We ran PBE+D3(BJ) on W2MoS4Se2 in Cm and found that its length of lattice vector a is 12.41 angstrom, its unit cell dimension b is 3.198 angstrom, its unit cell dimension c is 9.613 angstrom, its D_calc is 7.640 g/cm^3, its nearest-neighbor distance averaged over all atoms is 2.430 angstrom and its β angle of the conventional unit cell is 121.3 deg. We ran PBEsol on WIrO4 in Cmmm and found that its length of lattice vector a is 6.532 angstrom, its unit cell dimension b is 6.679 angstrom, its unit cell dimension c is 3.011 angstrom, its D_calc is 11.12 g/cm^3, its nearest-neighbor distance averaged over all atoms is 1.968 angstrom and its shortest interatomic distance is 1.930 angstrom. When a substitutional Ti impurity at the Sc site (Ti_{Sc}) (site 1 of 3) in Sc5AlN6 in C2/m (on 1 of 10 sublattice sites) is calculated with r²SCAN, the length of lattice vector a is 16.18 angstrom, the unit cell dimension b is 3.116 angstrom, the unit cell dimension c is 5.417 angstrom, the ⟨d⟩ from the doped site to its 6 NNs is 2.148 angstrom and the per-atom volume change ΔV/V0 is -1.995 %. When a substitutional Ga impurity at the Cd site (Ga_{Cd}) (site 1 of 5) in Cd5MgS2Se4 in P3m1 (6.67% Ga doping) is calculated with PBEsol, the length of lattice vector a is 4.227 angstrom, the unit cell dimension c is 20.65 angstrom, the ⟨d⟩ from the doped site to its 4 NNs is 2.521 angstrom and the per-atom volume change ΔV/V0 is -0.325 %. When In2Al3P4As in Cm is calculated with PBEsol, the length of lattice vector a is 6.938 angstrom, the unit cell dimension b is 20.02 angstrom and the unit cell dimension c is 4.009 angstrom. We ran r²SCAN on a substitutional Nb impurity at the Ta site (Nb_{Ta}) in TaSiC2 in P3m1 (on 1 of 9 sublattice sites) and found that its length of lattice vector a is 3.210 angstrom, its unit cell dimension c is 5.521 angstrom, its ⟨d⟩ from the doped site to its 4 NNs is 2.090 angstrom and its per-atom volume change ΔV/V0 is 0.010 %. As measured, KF (Fm-3m) has a = 5.351 Å (rock salt) and a density of 2.48 g/cm³ (carobbiite). We ran PBE on rock-salt KF and found that its length of lattice vector a is 5.413 angstrom, its D_calc is 2.433 g/cm^3, its nearest-neighbor distance averaged over all atoms is 2.707 angstrom and its shortest interatomic distance is 2.707 angstrom. When a substitutional Sb impurity at the Sn site (Sb_{Sn}) in PbSnSeTe in R3m (on 1 of 7 sublattice sites) is calculated with PBE, the length of lattice vector a is 4.458 angstrom, the unit cell dimension c is 22.23 angstrom and the ⟨d⟩ from the doped site to its 6 NNs is 3.058 angstrom. When InGa3Se4 in P3m1 is calculated with PBE+D3(BJ), the length of lattice vector a is 3.829 angstrom and the unit cell dimension c is 16.20 angstrom. When a substitutional Sb impurity at the S site (Sb_{S}) (site 1 of 3) in WMoS3Te in P-6m2 (on 1 of 18 sublattice sites) is calculated with PBE+D3(BJ), the length of lattice vector a is 3.236 angstrom, the unit cell dimension c is 25.16 angstrom, the ⟨d⟩ from the doped site to its 3 NNs is 2.729 angstrom and the per-atom volume change ΔV/V0 is 0.884 %. We ran LDA on TaV2N3 in P-6m2 and found that its length of lattice vector a is 2.785 angstrom and its unit cell dimension c is 8.070 angstrom. We ran PBE on InGa2SbAs2 in P3m1 and found that its length of lattice vector a is 4.284 angstrom, its unit cell dimension c is 10.49 angstrom, its D_calc is 5.234 g/cm^3, its nearest-neighbor distance averaged over all atoms is 2.575 angstrom and its shortest interatomic distance is 2.491 angstrom.